r²SCAN gives FeCo2Ga4 (I4/mmm, No. 139) a colour CIELAB (a*) of 3 and a colour CIELAB (C*) of 3.
r²SCAN predicts that Ca2RuOsO6 (P21/m) has a quadrupole coupling size (Os) of 177 MHz and a highest NQR line (Os) of 94.5 MHz.
GW (G0W0@r²SCAN) predicts that DyNiBi (F-43m) (remark: 4f levels left out) has a calculated band gap of 0.47 eV.
r²SCAN with HSE06 band edges predicts that a Nb_Mo center in Na2LuMoO4(PO4) (Ibca, No. 73) (in the growth that favours it most) has a formation energy with Fermi level in mid gap of 1.24 eV.
r²SCAN with hybrid band edges predicts that the gallium nitride/Sc0.7Sr0.3O1.35 interface (remark: a learned potential made the glass; this method failed a lab check: barrier for electrons) has an electron barrier of 1.862 eV.
r²SCAN predicts that V6NiRu5 (Imm2) has an energy above hull of 51 meV/atom, a cohesive energy of 5.62 eV/atom, a states at Fermi level of 0.75 per eV per atom, an unenhanced Sommerfeld coefficient of 21.2 mJ/(mol K²) and a density of 9.12 g/cm³.
r²SCAN gives the 193Ir Mössbauer spectrum of Rh2IrInB (P4/mmm) a quadrupole splitting (Ir) of -3.58 mm/s, a field gradient Vzz (Ir) of -23.2 ×10²¹ V/m² and a field gradient's asymmetry (Ir) of 0.00.
r²SCAN+rVV10 predicts that the tungsten disilicide (110)/1L α-In2Se3 (octahedral indium down) contact (remark: the sheet didn't stay whole) has a change of vacuum level on adding the sheet of -0.515 eV.